Computed values

Task: estimate the the study of a defect (r2SCAN+rVV10, against HSE06's band edges) result for a N-on-O substitution in pyrophyllite dehydroxylate (Al2Si4O11).
Answer: defect's formation energy in mid-gap, under the growth that favours it 1.73 eV

Q: What does r²SCAN give for a neutral missing O atom in CsNaTiO3 (Cmcm) (O-rich)?
A: The defect formation energy is 6.12 eV.

As measured, ZnTiO3 (R-3) has a band gap of 3.06 eV.
Q: What does HSE give for LN-type ZnTiO3?
A: The computed band gap is 4.65 eV.

Q: What does r²SCAN give for LuMn2Ge2 (I4/mmm)?
A: The density is 8.28 g/cm³, the energy above competing phases is -18 meV/atom, the cohesive energy is 4.21 eV/atom and the states at Fermi level is 0.62 per eV per atom.

Task: estimate the r2SCAN+rVV10 result for K2TeCl4 (I4/mmm).
Answer: shear modulus 9 GPa and Young's modulus 22 GPa

Q: What does r²SCAN give for Ce2Rh6Be (Fm-3m)?
A: The bulk modulus is 179 GPa.

Task: estimate the r²SCAN result for LiGdCu2Sb2 (P-3m1).
Answer: volume 19.8 Å³ per atom

Q: What does r2SCAN+rVV10 give for AgSn3Se4 (Cmmm)?
A: The bulk modulus is 62 GPa.

In the lab, PbTiO3 (P4mm) shows an ionisation energy of 6.9 eV (valence band maximum relative to vacuum).
Task: estimate the HSE06, as a correction to r2SCAN result for the (001) surface of PbTiO3 (Pbam) (against: GaAs) (remark: from the mean of two faces 1.1 eV apart; the crystal distorts in a learned potential).
Answer: ionisation energy by HSE06 5.58 eV and electron affinity by HSE06 2.88 eV

Task: estimate the GGA-PBEsol result for a (100)-oriented surface of Th3P4-type La3Te4.
Answer: surface energy 0.59 J/m²

Task: estimate the GGA-PBEsol result for HfZnAl (Imma).
Answer: bulk modulus 126 GPa

Task: estimate the r²SCAN result for TiCl (Fm-3m).
Answer: density 3.81 g/cm³, cohesive energy 3.61 eV/atom and states at Fermi level 0.169 per eV per atom

Task: estimate the the study of a defect in HSE06 (with r2SCAN's lattice and size correction) result for a La-on-Ca substitution in CaTi3O7 (Pnma).
Answer: defect's donor level by HSE06, below the conduction-band bottom 0.39 eV and defect's deepest level by HSE06, from the nearer band edge 0.39 eV

Task: estimate the r2SCAN+U result for Ca2V3O8 (C2/m) (remark: the magnetic order is undecided).
Answer: net moment 0.23 μB per atom

Q: What does r²SCAN give for a (103)-oriented surface of BaMg2GaSi (I4mm) (remark: on the MgSi side of (103), next to Ba and Si)?
A: The barrier to splitting adsorbed H2 in r2SCAN is 0.40 eV, the barrier to splitting gaseous H2 in r2SCAN is 0.32 eV and the transition-state energy for splitting H2 in r2SCAN is 0.32 eV.

Q: What does RPBE give for a (110)-oriented surface of FeCo4Al3 (P4/mmm)?
A: The work function is 4.64 eV.

Task: estimate the r2SCAN+rVV10 result for CuZn3InS5 (P1).
Answer: energy of formation -0.83 eV per atom

Task: estimate the r2SCAN+U result for Cd2CoTeO6 (P21/c).
Answer: energy of formation -1.36 eV per atom

Task: estimate the r²SCAN result for a (102)-oriented surface of Lu3Ni2Ga4 (Pnma) (no spin).
Answer: surface energy 1.35 J/m²

Task: estimate the HSE06, as a correction to r2SCAN+rVV10 result for a (20-1)-oriented surface of alpha-Ga4GeO8.
Answer: ionisation energy by HSE06 10.12 eV and electron affinity by HSE06 5.80 eV

Q: What does r²SCAN give for AgMg2GaTe4 (I-42m)?
A: The energy of formation is -0.69 eV per atom.

Q: What does r²SCAN give for the (201) surface of Ir3Si4 (Pnma)?
A: The surface energy is 1.84 J/m².

Task: estimate the HSE result for Ga2GeTe (I-42d).
Answer: computed least direct gap 0.96 eV, computed band gap with spin-orbit coupling 0.77 eV, density 5.27 g/cm³ and energy above competing phases -18 meV/atom

Task: estimate the r²SCAN result for CuGe53 (F-43m).
Answer: energy of formation 0.03 eV per atom